Computed values

A N dopant on an O site (N(O)) (next to 4 Zn) in Zn2CdO3 (space group #156) (dopant: N, 16.7%) was studied in DFT-HSE06 (remark: doubtful), where its total magnetization of the cell equals 0.360 μB and its largest local magnetic moment (spin contribution) equals 0.243 μB.
Within DFT-PBE, a neutral N vacancy (V(N)) (site 3 of 4) in Ge3Si3N8 (space group #5) (28-atom supercell) is found to have a total magnetization of the cell of 1 μB and a largest local magnetic moment (spin contribution) of 0.196 μB.
A neutral F interstitial in Ge3Si7 (space group Cm) (30-atom cell) was studied in DFT-PBE (remark: doubtful), where its total magnetization of the cell equals 0.499 μB and its largest local magnetic moment (spin contribution) equals 0.072 μB.
Bi substituting for Se (site 3 of 5) in W4Se5S3 (space group Cm) (1 in 10) was studied in r²SCAN+rVV10 (remark: doubtful: the moment doesn't fit the electron count, so bands are partly filled on this k-mesh), where its total magnetization of the cell equals 0.825 μB and its largest local magnetic moment (spin contribution) equals 0.099 μB.
Within DFT-r2SCAN, a Pb dopant on an Ag site (Pb(Ag)) in AgRbO (space group #139) (on 1 of 12 sublattice sites) (remark: doubtful) is found to have a total magnetization of the cell of 1 μB.
Within DFT (LDA), C substituting for N (site 2 of 6) in Y3Sc2AlN6 (space group P3m1) (5.56% C) (remark: doubtful: the moment doesn't fit the electron count, so bands are partly filled on this k-mesh) is found to have a total magnetization of the cell of 0.789 μB and a largest local magnetic moment (spin contribution) of 0.417 μB.
A Sn dopant on an As site (Sn(As)) (site 5 of 5) in Al3Ga3PAs5 (space group #156) (dopant: Sn, 20%) was studied in PW91 (remark: doubtful), where its total magnetization of the cell equals 0.272 μB and its largest local magnetic moment (spin contribution) equals 0.063 μB.
A neutral Mg vacancy (V(Mg)) in thortveitite-type magnesium pyrophosphate (33-atom supercell) was studied in DFT-PBEsol, where its total magnetization of the cell equals 2 μB and its largest local magnetic moment (spin contribution) equals 0.176 μB.